Calculated properties

The (010) face of MoW3Ta [Fmm2] (9.0 Å film) was studied in r²SCAN, where its surface energy per unit area equals 3.25 J m-2.
Cd2MgSeTe2 [P3m1] was studied in r²SCAN, where its cell parameter a equals 4.517 Å and its c equals 11.00 Å.
The (11-20) surface of TaInS2 [P-6m2] (6.6 Å film) was studied in GGA-PBE, where its density of states N(E) averaged over approximately EF ± 0.2 eV equals 0.325 states/eV per atom.
The (110) face of InAgAu [F-43m] (9.0 Å film) was studied in GGA-PBEsol, where its work function equals 4.46 eV.